Simulation summary

r²SCAN run on orthorhombic ScPdSi (space group Pnma) finished: unscreened plasma frequency = 3.15 eV, Fermi-surface rms average of v_F = 3.56 ×10⁵ m/s, ρλ = 18.5 ×10⁻¹⁶ Ω m², minimum plasma energy ħω_p = 2.35 eV, highest plasma frequency ω_p in any direction = 4.26 eV, resistivity–mean free path product along the best axis = 9.87 ×10⁻¹⁶ Ω m²